DFT (r2SCAN) gives an O atom (bonded to 3 Ga; 2.59 Å from the defect) at an O vacancy (charge +2; the missing O was bonded to 3 Ga; nearest metals Ga at 2.3 Å, Ga at 2.4 Å, Ga at 2.7 Å, Ga at 3.0 Å and Ga at 3.3 Å) in am-Ga2O3 (remark: not checked against measurements; a learned potential made the glass; without the cell's charged background, about 0.2 eV higher per unit of positive charge; with the core hole its sign may differ) an initial-state O 1s binding energy relative to the average for oxygen in the defect-free film of 0.85 eV and an initial-state ΔBE(O 1s) vs. the same atom without the defect of 0.51 eV.